Simulation summary

Formula	Symmetry	Case	Method	Remark	Result
CuPN2	I-42d	Hf substituting for Cu, 1 in 10	r2SCAN+rVV10	-	net spin moment of the cell 2.926 μB; largest spin moment on one atom 0.638 μB
γ-Ba$_4$Ta$_2$O$_9$	P6$_3$/m, #176	Hf replacing Ba (site 2 of 3), 1 out of 8	DFT-LDA	doubtful	net spin moment of the cell 0.204 μB; largest spin moment on one atom 0.042 μB
MgCd$_5$Te$_6$	R3, #146	neutral Cd monovacancy (site 3 of 3), 24 atoms per supercell	TM	doubtful: the moment doesn't fit the electron count, so bands are partly filled on this k-mesh	net spin moment of the cell 1.476 μB; largest spin moment on one atom 0.172 μB
Ga$_3$AlNP$_3$	P3m1, #156	neutral native Ga interstitial, 32 atoms per supercell	DFT-LDA	doubtful	net spin moment of the cell 0.000 μB; largest spin moment on one atom 0.000 μB
TiCo$_4$Au	F$\bar{4}$3m, #216	Pt replacing Au, 1 out of 4	r2SCAN meta-GGA	doubtful: two programs disagree under PBEsol	net spin moment of the cell 23.34 μB
Zn$_5$S$_2$Se$_3$	Cm, #8	Ga replacing Zn (site 3 of 3), 1 out of 15	OFR2	doubtful: the moment doesn't fit the electron count, so bands are partly filled on this k-mesh	net spin moment of the cell 0.889 μB; largest spin moment on one atom 0.240 μB
Ga$_2$S$_2$Te	I4$_1$md, #109	Sb replacing S, 1 out of 12	r2SCAN meta-GGA	doubtful	net spin moment of the cell 0.333 μB; largest spin moment on one atom 0.068 μB
MgZn$_7$S$_5$Te$_3$	Cm, #8	Bi replacing S (site 4 of 5), 1 out of 10	SOGGA	doubtful: the moment doesn't fit the electron count, so bands are partly filled on this k-mesh	net spin moment of the cell 0.779 μB; largest spin moment on one atom 0.187 μB
barium nickelate	#186	Ir incorporated on the Ni sublattice, site fraction 1/6	GAM	-	net spin moment of the cell 1 μB; largest spin moment on one atom 0.677 μB
GaAl$_2$P$_3$	P3m1, #156	neutral Al on the P site (site 2 of 6), 48 atoms per supercell	PBEsol+D3(BJ)	doubtful	net spin moment of the cell 0.219 μB; largest spin moment on one atom 0.021 μB
Al$_7$P$_2$As$_5$	I$\bar{4}$m2, #119	neutral Al on the As site (site 2 of 3), 70 atoms per supercell	r2SCAN+D4	-	net spin moment of the cell 2 μB; largest spin moment on one atom 0.365 μB
O1-NiO2	P-3m1	Cd substituting for Ni, 5.56% Cd	rVV10	-	net spin moment of the cell 2 μB; largest spin moment on one atom 0.246 μB
Hf2SnS3Se3	P3m1	In substituting for Sn, 1 in 4	r2SCAN+D3(BJ)	doubtful	net spin moment of the cell 0.378 μB; largest spin moment on one atom 0.057 μB
KScO2	P63/mmc	N substituting for O, 1 in 16	DFT (PBEsol)	-	net spin moment of the cell 1 μB; largest spin moment on one atom 0.631 μB
MnCrF$_5$	C2/c, #15	Cd replacing Cr, 25% Cd-doped	HLE17	-	net spin moment of the cell 27.97 μB; largest spin moment on one atom 4.585 μB
perovskite LaYO$_3$	-	Ba replacing Y, 12.5% Ba-doped	SCAN+rVV10	-	net spin moment of the cell 0.999 μB; largest spin moment on one atom 0.548 μB
thortveitite-type Sc$_2$Si$_2$O$_7$	-	Fe replacing Sc, 1 out of 8	r2SCAN+rVV10	-	net spin moment of the cell 5 μB; largest spin moment on one atom 4.114 μB
Al$_8$P$_7$As	Amm2, #38	Hg replacing Al (site 6 of 6), 1 out of 16	DFT-LDA	doubtful	net spin moment of the cell 0.000 μB; largest spin moment on one atom 0.000 μB
antiperovskite Rb$_3$AuO	Pm$\bar{3}$m, #221	N replacing O, 1 out of 7	DFT (PBEsol)	doubtful: the moment doesn't fit the electron count, so bands are partly filled on this k-mesh	net spin moment of the cell 1.301 μB; largest spin moment on one atom 1.156 μB
Cr$_2$MnZnF$_8$	C2/m, #12	neutral interstitial Li atom, 24 atoms per supercell	r2SCAN meta-GGA	not the ground state	net spin moment of the cell 25 μB; largest spin moment on one atom 4.382 μB
CoNi$_2$CuAl$_4$	P4mm, #99	neutral Cu monovacancy, 32 atoms per supercell	DFT (PBEsol)	doubtful	net spin moment of the cell 1.738 μB
NaBa3Ru2O9	P63/mmc	Sb substituting for Ru, 1 in 4	DFT (PBEsol)	not the ground state	net spin moment of the cell 7 μB; largest spin moment on one atom 1.194 μB
SnGeO$_4$	Cmmm, #65	Al replacing Sn, 25% Al-doped	MS0	doubtful	net spin moment of the cell 0.185 μB; largest spin moment on one atom 0.063 μB
NiPtBi$_2$O$_8$	P2/m, #10	neutral Ni on the Bi site, 24 atoms per supercell	r2SCAN meta-GGA	doubtful	net spin moment of the cell 5.495 μB